DFT results

| Crystal | Symmetry | System | Method | Remark | Result | measured |
|---|---|---|---|---|---|---|
| rhombohedral Zr2TaMoC4 | #160 | - | PBEsol | - | bulk modulus 290 GPa | - |
| monoclinic Hf4TaC3N2 | #8 | neutral N on the C site (next to 5 Hf and 1 Ta), 30-atom cell | HSE06 | - | density of states within about 0.4 eV of the Fermi level 0.213 states/eV per atom | - |
| tetragonal MgYSc4 | #123 | (110)-oriented surface, 9.4 Å film | PBEsol | - | density of states within about 0.2 eV of the Fermi level 1.944 states/eV per atom | - |
| ScPtSn | - | (110)-oriented film, about 9 Å thick, with Pd for the outermost Pt | PBEsol | - | mean distance to the nearest neighbour 2.645 Å; height between the outermost atoms 6.697 Å; distance from a replaced site to the nearest atom of the rest of the film 2.641 Å | - |
| Ga2TeS | - | isolated sheet | r²SCAN | - | lattice constant a 3.855 Å; height between the outermost atoms 4.738 Å | - |
| hexagonal Eu | #194 | - | r²SCAN | - | net moment 8.06 μB per atom | - |
| monoclinic Zn3Mo2O9 | #11 | Ir dopant on a Zn site (site 2 of 3), 1 in 6 | PBEsol | doubtful: two programs disagree under PBEsol | largest spin moment on one atom 0.686 μB | - |
| NbVO5 | P21/m | (010) surface, 3.7 Å film | r²SCAN | - | electron affinity 4.82 eV | - |
| cubic HfCoNiGa | #216 | (110)-oriented surface, 6.3 Å film | HSE06 | - | net moment 0.28 μB per atom | - |
| orthorhombic Ca2TiO4 | #70 | neutral vacancy on the Ca sublattice, 28-atom cell, from the pure elements | r²SCAN+rVV10 | doubtful: it includes the strain energy of another functional's geometry | defect formation energy 10.39 eV | - |
| cubic ZrCo4Cu | #216 | Pd dopant on a Cu site, 1 in 4 | r²SCAN | - | density of states within about 0.4 eV of the Fermi level 0.931 states/eV per atom; spin polarisation near the Fermi level -57.93 %; net spin moment of the cell 23.19 μB; largest spin moment on one atom 1.732 μB | - |
| B2NAs | C2 | sheet, 1 layer | LDA | - | ionization potential 5.38 eV | - |
| cubic IrRhZnSi | #216 | (110)-oriented surface, 4.2 Å film | r²SCAN | - | work function 4.94 eV | - |
| tetragonal Ti3Cu4In | #123 | Sn dopant on an In site, 1 in 4 | r²SCAN | - | substitution energy -0.06 eV | - |
| IrCu | - | (110)-oriented film, about 8 Å thick ({110} on the underlying tetragonal axes), with Ag for the outermost Cu | HSE06 | - | density of states within about 0.2 eV of the Fermi level 0.611 states/eV per atom | - |
| trigonal GeBiTe3 | #162 | - | rVV10 | - | computed band gap 0.00 eV | - |
| tetragonal UPdSb2 | #129 | neutral vacancy on the Pd sublattice, 32-atom cell, from the pure elements | PET-OMat-S (machine-learned potential) | - | defect formation energy 0.95 eV | - |
| tetragonal AuAg2SiSe4 | #121 | - | BEEF-vdW | doubtful: it includes the strain energy of another functional's geometry | energy of formation -0.13 eV per atom | - |
| rhombohedral KRhSe2 | #166 | (11-20)-oriented surface, 5.8 Å film | PBEsol | - | surface energy 0.71 J/m² | - |
| rhombohedral CaAl2As2 | #166 | neutral As on the Al site, 65-atom cell, from the pure elements | PBEsol | - | defect formation energy 1.69 eV | - |
| Zr3Ag5 | P4/mmm | - | PBEsol | - | lowest optical phonon at the zone centre (negative if imaginary) 66.11 cm⁻¹ | - |
| orthorhombic YCoSn | #62 | (100)-oriented surface, 7.2 Å film | HSE06 | doubtful | computed band gap 0.35 eV | - |
| ZrVGe | I4/mmm | (001) surface, 7.2 Å film | r²SCAN | - | density of states within about 0.2 eV of the Fermi level 0.784 states/eV per atom | - |
| Pr2CuO4 | I4/mmm | (100) surface, 7.8 Å film | PBEsol | - | net moment 0.49 μB per atom | - |
| hexagonal Mg14CuAl | #187 | neutral Al on the Mg site (next to 12 Mg), 48-atom cell, from the pure elements | MS0 | doubtful: it includes the strain energy of another functional's geometry | defect formation energy -0.05 eV | - |
| CrB-type NbB | Cmcm | Pt substituting for Nb, 1 in 14 | r²SCAN | - | lattice constant a 3.290 Å; lattice constant b 8.797 Å; lattice constant c 3.142 Å; mean distance from the doped site to its 7 nearest neighbours 2.466 Å; change in volume per atom -0.428 % | - |
| InAl3P2As2 | Cm | (010) surface, 8.0 Å film | N12-SX | - | computed band gap 1.97 eV | - |
| tetragonal Pd9Cu2Bi | #123 | - | v2-sregTM | - | density of states within about 0.4 eV of the Fermi level 0.828 states/eV per atom | - |
| hexagonal Fe5Si3 | #193 | - | LDA | - | density of states within about 0.4 eV of the Fermi level 1.047 states/eV per atom; spin polarisation near the Fermi level -28.29 %; largest spin moment on one atom 1.614 μB | ordered moment 1.05 μB (Mn5Si3 type, for Fe, one of two inequivalent Fe sites) |
| triclinic MgBi2F12 | #2 | O dopant on a F site (site 4 of 6), 1 in 24 | HSE06+D3(BJ) | - | computed widest gap near the Fermi level 3.730 eV; computed gap between filled and empty levels 3.730 eV; net spin moment of the cell 1 μB; largest spin moment on one atom 0.920 μB | - |
| cubic PbTe2 | #205 | (001)-oriented surface, 7.6 Å film | HLE16 | - | computed smallest direct gap 1.244 eV | - |
| rhombohedral Fe4Ni | #166 | (10-11)-oriented surface, 8.4 Å film | SOGGA | doubtful: it includes the strain energy of another functional's geometry | surface energy 2.78 J/m² | - |